We ran HSE on the Ga-W pair (GaHf–WHf) in HZO [Pc] (polar orthorhombic phase, Hf and Zr in alternate (001) planes, charge -1, spin 1, about C1 symmetry, nucleus: Zr with 7 O at 2.02 to 2.31 Å, 3.41 Å from the atom with the most spin) and found that its atomic spin population (Voronoi partitioning) is 0.005 electrons, its site-projected net spin of s character (PAW sphere) is 0.002 electrons and its d-projected spin magnetization within the atom's PAW sphere is 0.004 electrons.
When an Os dopant on a Hf site (OsHf) in monoclinic hafnia [P21/c] (charge +3, spin 1/2, about C1 symmetry, nucleus: Os with 7 O at 1.83 to 2.16 Å, part of the defect and with the most spin) is calculated with DD-PBE0 on HSE06 geometries, the atomic spin population (Voronoi partitioning) is 0.657 electrons.
We ran DD-PBE0 on HSE06 geometries on the P-P pair (PSi–PSi) in hafnon (hafnium silicate) (charge +1, spin 1/2, about C1 symmetry, nucleus: Hf with 8 O at 2.10 to 2.37 Å, 3.52 Å from the atom with the most spin) (remark: this charge is never the stable one) and found that its atomic spin population (Voronoi partitioning) is 0.008 electrons.
We ran DD-PBE0 on HSE06 geometries on Be on Ga's site next to Fe on Ga's site in wurtzite GaN [P63mc] (charge 0, spin 3, about C1 symmetry, nucleus: Fe with 4 N at 1.96 to 1.98 Å, part of the defect and with the most spin) (remark: a state with opposed spins is lower; not HSE06's ground state) and found that its atomic spin population (Voronoi partitioning) is 4.078 electrons.
When the Sc-Sc pair (ScSi–ScSi) in 4H-silicon carbide (4H polytype, charge -1, spin 1/2, on the quasi-cubic site of Si and the quasi-cubic site of Si, about C1 symmetry, nucleus: Si with 4 C at 1.81 to 1.89 Å, 1.81 Å from the atom with the most spin, mean of 2 alike) is calculated with PBEsol on HSE06 geometries, the atomic spin population (Voronoi partitioning) is 0.007 electrons.
We ran r2SCAN on HSE06 geometries on Pb on Si's site in beta-Si3N4 [P63/m] (charge -1, spin 1/2, about Cs symmetry, nucleus: Si with 4 N at 1.66 to 1.77 Å, 3.08 Å from the atom with the most spin, mean of 2 alike) (remark: this charge is never the stable one) and found that its atomic spin population (Voronoi partitioning) is 0.006 electrons.
When the N-vacancy pair (NO–VO) in cubic yttria (charge +2, spin 1/2, about C1 symmetry, nucleus: Y with 5 O at 2.22 to 2.34 Å and 1 N at 2.39 Å, 2.39 Å from the atom with the most spin) is calculated with PBEsol on HSE06 geometries, the atomic spin population (Voronoi partitioning) is -0.002 electrons.
We ran r2SCAN on HSE06 geometries on a Co dopant on a B site (CoB) in cubic boron nitride (charge 0, spin 1, about Cs symmetry, nucleus: N with 3 B at 1.51 to 1.55 Å and 1 Co at 1.77 Å, 1.77 Å from the atom with the most spin) and found that its atomic spin population (Voronoi partitioning) is 0.043 electrons.
We ran r2SCAN on HSE06 geometries on the C–vacancy pair (CGe–VGe) in germanium (at the measured lattice, charge -1, spin 1/2, about Cs symmetry, nucleus: Ge with 4 Ge at 2.45 Å, 6.42 Å from the atom with the most spin, mean of 2 alike) (remark: sensitive to the k-mesh) and found that its atomic spin population (Voronoi partitioning) is 0.009 electrons.
We ran HSE on W on In's site in InGaZnO4 [P2/m] (Ga and Zn ordered in rows, charge +1, spin 1, on the In site with 6 O at a mean 2.19 Å, about C2h symmetry, nucleus: W with 6 O at 2.02 to 2.13 Å, part of the defect and with the most spin) (remark: sensitive to the k-mesh) and found that its atomic spin population (Voronoi partitioning) is 1.537 electrons, its site-projected net spin of s character (PAW sphere) is 0.113 electrons, its atomic p spin population ρ_p (PAW sphere) is 0.004 electrons, its d-projected spin magnetization within the atom's PAW sphere is 1.454 electrons and its atomic f spin population ρ_f (PAW sphere) is 0.001 electrons.
When the La-vacancy pair (LaZr–VO) in monoclinic zirconium dioxide [P21/c] (charge -2, spin 1/2, on the O site with 3 Zr at a mean 2.09 Å, about C1 symmetry, nucleus: Zr with 6 O at 2.05 to 2.35 Å, 3.31 Å from the atom with the most spin) is calculated with r2SCAN on HSE06 geometries, the atomic spin population (Voronoi partitioning) is -0.019 electrons.
When N on P's site next to P on In's site in zinc-blende InP [F-43m] (charge +1, spin 1/2, about C3v symmetry, nucleus: In with 4 P at 2.55 to 2.56 Å, 4.43 Å from the atom with the most spin, mean of 3 alike) is calculated with HSE (remark: this charge is never the stable one), the atomic spin population (Voronoi partitioning) is -0.001 electrons and the atomic p spin population ρ_p (PAW sphere) is -0.001 electrons.
When the C-Na pair (C_O–Na_i) in quartz (silica) [P3221] (charge 0, spin 1/2, about C1 symmetry, nucleus: Si with 3 O at 1.61 to 1.64 Å and 1 C at 1.82 Å, 1.82 Å from the atom with the most spin) is calculated with DD-PBE0 on HSE06 geometries, the atomic spin population (Voronoi partitioning) is 0.016 electrons.
We ran r2SCAN on HSE06 geometries on Se on Si's site next to Se on Si's site in diamond cubic Si [Fd-3m] (charge +1, spin 1/2, about D3d symmetry, nucleus: Si with 4 Si at 2.35 to 2.36 Å, 4.41 Å from the atom with the most spin, mean of 6 alike) (remark: probably depends on the cell's size; sensitive to the k-mesh) and found that its atomic spin population (Voronoi partitioning) is 0.002 electrons.
We ran HSE on a Sc dopant on a Mg site (ScMg) in magnesium oxide (charge 0, spin 1/2, about D4h symmetry, nucleus: Sc with 6 O at 2.14 to 2.21 Å, part of the defect and with the most spin) and found that its atomic spin population (Voronoi partitioning) is 0.752 electrons, its site-projected net spin of s character (PAW sphere) is 0.006 electrons, its atomic p spin population ρ_p (PAW sphere) is 0.007 electrons and its d-projected spin magnetization within the atom's PAW sphere is 0.753 electrons.
We ran PBEsol on HSE06 geometries on the Ga-Ga pair (GaAs–GaAs) in gallium arsenide (charge +1, spin 1/2, about Cs symmetry, nucleus: Ga with 3 As at 2.45 to 2.54 Å and 1 Ga at 2.56 Å, 5.14 Å from the atom with the most spin) (remark: the ground state is unsure) and found that its atomic spin population (Voronoi partitioning) is -0.004 electrons.